Simulation summary

We ran DD-PBE0 on HSE06 geometries on the Nb_{Hf}-F_{O} associate in m-HfO2 (charge 0, spin 1, on the O site with 3 Hf at a mean 2.08 Å, about C1 symmetry, nucleus: O with 3 Hf at 2.12 to 2.22 Å and 1 Nb at 2.17 Å, 2.17 Å from the atom with the most spin) and found that its isotropic hyperfine parameter a for ¹⁷O is 2.19 MHz, its anisotropic ¹⁷O hyperfine coupling constant b (A∥ = a + 2b) is 1.51 MHz, its oxygen-17 quadrupole coupling constant (QCC) is -1.32 MHz and its site spin magnetisation (Voronoi-cell integration) is 0.058 electrons.
When interstitial Mo in α-Al2O3 (R-3c) (charge +2, spin 1, about S6 symmetry, nucleus: O with 4 Al at 1.81 to 1.98 Å, 4.47 Å from the atom with the most spin, mean of 6 alike) is calculated with PBEsol on HSE06 geometries, the isotropic hyperfine parameter a for ¹⁷O is -0.32 MHz, the anisotropic ¹⁷O hyperfine coupling constant b (A∥ = a + 2b) is -0.18 MHz, the oxygen-17 quadrupole coupling constant (QCC) is 2.08 MHz and the site spin magnetisation (Voronoi-cell integration) is 0.001 electrons.